{"compound": "TiMo₂S₃Se₃", "space_group": "#8", "method": "HSE06+D3", "calculated band gap [eV]": 0.70}
{"compound": "SrSc2S4", "space_group": "Cmcm", "method": "r2SCAN meta-GGA", "hole mass (harmonic mean over directions) [m_e]": 0.645}